## octafluorocyclobutane adsorbed on hydroxylated β-Ga2O3(010), with 5.8 terminal OH and 5.8 bridging OH per nm², adsorbed as the whole molecule, 0.73 per square nanometre
rev-vdW-DF2//r2SCAN+rVV10 results
remark: not checked against measurements
binding energy to the surface (negative if bound): -0.39 eV

## H2O adsorbed on Ni/Si-terminated NiSi(111) precovered with 13.0 O per nm², 1.16 nm² cell
RPBE//rev-vdW-DF2 results
remark: the same calculation in rev-vdW-DF2 missed its lab check on clean surfaces; the surface itself rearranges; the layer rearranges into a lower form than its reference; the layer has a lower arrangement that the search missed; may include a further rebuilding of the surface
ΔE_ads (negative for stable adsorption): -0.41 eV
weakening of adsorption relative to the clean surface (positive if weaker): -0.20 eV